Calculated properties

[r2SCAN+rVV10] orthorhombic RbCu2TaTe4 (Ama2) (remark: another defect is cheaper): energy cost of the most favourable interchange of two atoms of different species = 2.34 eV
[r2SCAN] Nb2ReMn3 (P63/mmc): energy cost of the most favourable interchange of two atoms of different species = 0.26 eV